When (001)-oriented polar orthorhombic Hf0.5Zr0.5O2 (space group Pca2_1) between short-circuited (110)-oriented tungsten electrodes (4 cation planes thick, ordered alloy, bcc W strained to fit the film, abrupt single-domain model, polarization counted from cubic fluorite, planes counted from the interface that the polarization points away from) is calculated with r2SCAN+rVV10 (remark: not checked against measurements), the average cation Bader charge in cation layer 1 is 2.45 e, the average cation Bader charge in cation layer 2 is 2.67 e, the average cation Bader charge in cation layer 3 is 2.66 e and the average cation Bader charge in cation layer 4 is 2.27 e.